## amorphous phase of InGaZnO$_{4}$ (3 K/ps quench), In atom (neighbours O at 2.16, 2.16, 2.24 and 2.32 Å; nearest metal Zn at 3.29 Å; 1.96 Å from the defect) with the most spin in its sphere at an O vacancy (charge +1; the missing O was bonded to 1 In, 1 Ga and 1 Zn; nearest metals In at 2.0 Å, Zn at 2.0 Å, Ga at 2.6 Å, Ga at 3.2 Å and In at 3.8 Å)
HSE06 on r2SCAN geometries results
remark: a learned potential made the glass; it may ionize in a larger cell; this form is never the stable one in HSE06
s-orbital spin population in the atom's PAW sphere: 0.202 electrons
n$_{p}$↑ − n$_{p}$↓ within the atomic PAW sphere: 0.077 electrons
d-orbital spin population in the atom's PAW sphere: 0.003 electrons